Relaxed structures from a DFT study of Ru substituting for Sc at the coincidence interface of Al3Sc(111) with Ru(0001)

They can include metastable forms and reference structures, such as a clean host or a free molecule. Learned potentials proposed many of the starting structures, and made any amorphous part.

A slab (Al54Ru53Sc17), relaxed in r2SCAN with the first 25 atoms held:
124
Lattice="8.6688 5.0049 0 -8.6688 5.0049 0 0 0 33.41" pbc="T T F"
Ru -1.451 5.388 12.631
Ru 0.715 7.212 12.631
Ru -1.948 8.176 12.631
Ru -0.724 2.643 12.686
Ru -3.372 3.462 12.69
Ru 3.98 3.913 12.686
Ru -5.941 4.21 12.686
Ru 1.166 4.573 12.726
Ru 6.014 5.797 12.69
Ru -3.962 6.317 12.726
Ru 3.343 6.512 12.69
Ru 0.112 9.886 12.726
Ru 1.995 1.92 12.762
Al 3.46 2.649 14.802
Al -2.259 2.723 14.794
Al 0.631 2.825 14.802
Al 4.817 5.203 14.794
Al -6.775 5.292 14.802
Al 3.427 7.845 14.794
Al -0.731 5.261 14.937
Al -2.418 7.616 14.937
Al 0.465 7.899 14.937
Sc -3.725 5.145 14.993
Sc 7.647 5.262 14.993
Sc 2.063 5.365 14.993
Ru -0.894 6.92 5.025
Ru 0.4 5.583 6.415
Ru -2.7 6.477 6.415
Ru -0.376 8.71 6.415
Ru -1.117 1.167 6.512
Ru 3.559 2.334 6.518
Ru 0.853 3.06 6.518
Ru -1.794 3.835 6.486
Ru 5.55 4.24 6.486
Ru -4.471 4.607 6.513
Ru 2.899 4.984 6.511
Ru -7.093 5.365 6.519
Ru 4.888 6.925 6.498
Ru 2.229 7.682 6.486
Ru 1.995 1.919 8.541
Ru -0.676 2.688 8.531
Ru -3.352 3.465 8.518
Ru 3.999 3.848 8.532
Ru -6.003 4.221 8.53
Ru -1.343 5.406 8.455
Ru 6.005 5.775 8.518
Ru 3.33 6.526 8.517
Ru 0.642 7.293 8.455
Ru -1.982 8.07 8.454
Ru 0.027 0.034 8.573
Ru 1.347 4.562 8.573
Ru -4.058 6.161 8.574
Ru -1.105 1.135 10.62
Ru 3.524 2.336 10.64
Ru 0.868 3.036 10.64
Ru -1.801 3.849 10.596
Ru 5.563 4.242 10.597
Ru -4.445 4.634 10.622
Ru 2.862 4.996 10.621
Ru -7.078 5.392 10.639
Ru 0.185 5.756 10.566
Ru -2.447 6.575 10.567
Ru 4.884 6.925 10.588
Ru 2.22 7.678 10.596
Ru -0.424 8.444 10.567
Al 0.551 1.097 17.281
Al -3.779 3.568 17.306
Sc -0.883 3.573 17.295
Al 1.998 3.585 17.281
Sc 4.859 3.59 17.294
Al -5.237 6.094 17.282
Al -2.32 6.084 17.32
Al 0.548 6.119 17.32
Al 3.454 6.114 17.307
Al 6.306 6.1 17.308
Al -0.917 8.582 17.32
Sc 2.003 8.619 17.294
Sc 1.992 1.926 19.65
Al -0.897 1.929 19.667
Al -5.236 4.429 19.668
Al -2.334 4.423 19.678
Al 0.549 4.428 19.667
Al 3.437 4.427 19.667
Al 6.316 4.423 19.679
Al -3.789 6.931 19.667
Sc -0.898 6.931 19.674
Al 1.992 6.944 19.68
Sc 4.881 6.931 19.66
Al 0.544 9.436 19.666
Al -2.345 2.768 22.027
Al 0.547 2.768 22.02
Al 3.439 2.761 22.019
Al -6.684 5.264 22.022
Sc -3.786 5.27 22.046
Al -0.9 5.267 22.041
Sc 1.985 5.269 22.045
Al 4.883 5.263 22.028
Sc 7.768 5.26 22.048
Al -2.344 7.768 22.039
Al 0.545 7.767 22.039
Al 3.43 7.765 22.026
Al 0.521 1.078 24.421
Al -3.786 3.629 24.421
Sc -0.901 3.585 24.352
Al 1.981 3.63 24.418
Sc 4.864 3.605 24.351
Al -5.211 6.094 24.421
Al 3.403 6.094 24.425
Al 6.341 6.084 24.424
Sc 1.998 8.613 24.352
Al -2.322 6.116 24.54
Al 0.517 6.117 24.536
Al -0.902 8.576 24.54
Sc 1.985 1.938 26.711
Sc 4.873 6.942 26.715
Al -2.434 4.438 26.775
Al 0.626 4.444 26.772
Al 6.36 4.512 26.778
Al -3.835 6.865 26.773
Al 2.024 6.868 26.777
Al 0.5 9.516 26.775
Al -0.903 1.948 26.881
Al -5.25 4.436 26.884
Al 3.438 4.435 26.883
